DFT results

Calculations on Al3PtSr in I4mm with vdW-DF3-opt1 yield a formation energy of -0.71 eV/atom. Calculations on InPCl6 in P312 with rVV10 yield a volume of 25.5 Å³/atom. With PET-OMAD-S (machine-learned potential), we obtain for Hf3TiB4 in Pmm2 a formation energy of -0.81 eV/atom. Calculations on Al2CdZnCl8 in P1 with r2SCAN+D3(BJ) yield a formation energy of -1.56 eV/atom. With PBEsol, we obtain for Al2PSb in C2/m a density of 4.449 g/cm³, a mean distance to the nearest neighbour of 2.610 Å, a lattice constant a of 6.335 Å, a lattice constant b of 3.686 Å, a lattice constant c of 6.956 Å and a β of the conventional cell of 108.2 °. Calculations on MgGeAs2 in Pna2_1 with r2SCAN (remark: without LO-TO splitting) yield a highest zone-center phonon of 296 cm-1. With MACE-MPA-0 (machine-learned potential), we obtain for CaAgCdSi2 in I-4m2 a bulk modulus of 68 GPa. With HSE12s, we obtain for PdRb2F5 in P4/mmm (at 5 GPa) a volume of 16.7 Å³/atom.